compound	space group	system	functional	remark	result	observed
Ir5Co4	I4/mmm	-	SOGGA	not the ground state; doubtful: it includes the strain energy of another functional's geometry	formation enthalpy 0.10 eV atom⁻¹	-
HgCd2SeTe2	#5	neutral Se vacancy, supercell size: 24 atoms, reference: pure elements	r2SCAN meta-GGA	-	E_form 2.06 eV	-
Bi2Ti6N	#164	(0001) slab, 14.4 Å slab	r²SCAN+rVV10+SOC	-	WF 4.01 eV	-
Al2Cu2Ag	#127	(1 0 0) slab, 7.1 Å slab	DFT (PBEsol)	-	electronic DOS in a window of about ±0.2 eV centered on the Fermi energy 0.269 states/eV per atom	-
AlIn2La6	#189	(10-10) slab, 7.3 Å slab	r²SCAN+SOC	-	surface energy per unit area 0.88 J m-2	-
Y2CI2	P-3m1	-	r²SCAN+D3(BJ)	-	atomic volume 27.0 Å³/atom	-
Zn4Pt4La3	#71	-	BEEF-vdW	-	electronic DOS in a window of about ±0.4 eV centered on the Fermi energy 0.516 states/eV per atom	-
ordered Ba0.5Ca1.5Ge	#26	-	HSE12+SOC	-	theoretical min. direct gap 0.852 eV; direction-averaged hole mass mh (harmonic mean) 0.334 m₀	-
AlHf4P	#124	-	HISS	-	electronic DOS in a window of about ±0.4 eV centered on the Fermi energy 0.375 states/eV per atom	-
Au4CuInSn6	R3	Pt substituting for Au (site 1 of 4), 1 in 8	MACE-MPA-0 (machine-learned potential)	-	substitution energy -0.85 eV	-
Al2Pt5Mg	#139	(1 0 0) slab, 6.0 Å slab	HSE06 hybrid DFT	-	WF 4.85 eV	-
Ni2Si	-	(100) film, about 8 Å thick, with Co for the outermost Ni	r2SCAN meta-GGA	-	magnetic moment 0.19 Bohr magnetons per atom	-
Ti2AlN	P63/mmc	Nb substituting for Ti, 1 in 16	r²SCAN+SOC	doubtful: it includes the strain energy of another functional's geometry	substitution energy 0.86 eV	-
SnW4V4	#44	-	PET-OMAD-S (machine-learned potential)	-	aggregate shear-wave velocity VS 2.387 km/s; Debye temperature (elastic) 323.8 K	-
ordered Hg0.25Zn0.75Se0.25Te0.75	#38	Ga at the Zn position (next to 1 Se and 3 Te), substitution level 1/12	SG4	doubtful: it includes the strain energy of another functional's geometry	substitution energy 0.76 eV	-
MnFe2Ni3	Amm2	(010) surface, 6.9 Å film	DFT (PBEsol)	-	electronic DOS in a window of about ±0.2 eV centered on the Fermi energy 1.195 states/eV per atom; spin polarisation near the Fermi level -34.38 %; max. atomic spin moment ms 3.671 Bohr magnetons	-
AlAg6	#12	(0 0 1) slab, 6.3 Å slab	HSE06 hybrid DFT	-	theoretical E_gap 0.00 eV	-
NiMoNb2	#123	-	DFT (PBEsol)	-	incompressibility 216 GPa	-
HfTeHI	R3m	sheet, 1 layer	HSE06+D3(BJ)	doubtful	ionization potential (IP) 4.61 eV	-
ZnN6	C2	-	LAK	doubtful: it includes the strain energy of another functional's geometry	formation enthalpy 0.32 eV atom⁻¹	ZnN6 (phase not stated): formation enthalpy 52 kcal/mol (298.15 K)
NiRu4Y5	#123	(1 1 0) slab, 9.5 Å slab	DFT (PBEsol)	doubtful	electronic DOS in a window of about ±0.2 eV centered on the Fermi energy 0.964 states/eV per atom	-
rubidium calcium fluoride (RbCaF3)	#127	(1 0 0) slab, 12.5 Å slab	SCAN+rVV10	-	ionization potential (IP) 7.64 eV	-
AgLaMgSi2	#119	-	HSE06 hybrid DFT	-	electronic DOS in a window of about ±0.4 eV centered on the Fermi energy 0.323 states/eV per atom	-
AlGa2Sr	#62	(0 0 1) slab, 17.2 Å slab	r²SCAN+SOC	-	electronic DOS in a window of about ±0.2 eV centered on the Fermi energy 0.278 states/eV per atom	-